Simulation summary

tetragonal KLiSe (space group P4/nmm), cell parameters taken from KLiTe
functional: HSE06 hybrid DFT
theoretical direct gap Eg,dir: 2.753 eV

tetragonal InBN2 (space group P-4m2), +0.5% isotropic strain within the (110) plane
functional: WC
theoretical direct gap Eg,dir: 0.817 eV

rhombohedral ordered Mg0.5Zn0.5Se (space group R-3m)
functional: HSE06@PBE
theoretical direct gap Eg,dir: 1.534 eV

hexagonal cesium peroxide (CsO) (space group P63/mmc)
functional: PBE0@PBE
theoretical direct gap Eg,dir: 4.723 eV

SrAgP (space group P63/mmc)
functional: DFT (PBEsol)
theoretical direct gap Eg,dir: 0.205 eV

half-Heusler ScAuSn, pressurized to 1.5 GPa
functional: WC
theoretical direct gap Eg,dir: 1.420 eV

rock-salt SrSe (space group Fm-3m), -0.75% uniaxial strain along [001]
functional: GW (G0W0@PBEsol)
theoretical direct gap Eg,dir: 4.037 eV
lab value: unstrained SrSe (NaCl type, Fm-3m): smallest direct gap 4.47 eV (single crystal, 2 K, direct gap at X point)

trigonal lanthanum sulfide (La2S3) (space group P-3m1)
functional: PBE0@PBE
theoretical direct gap Eg,dir: 3.913 eV
lab value: La2S3 (γ, Th3P4-defect structure, I-43d): optical gap 2.9 eV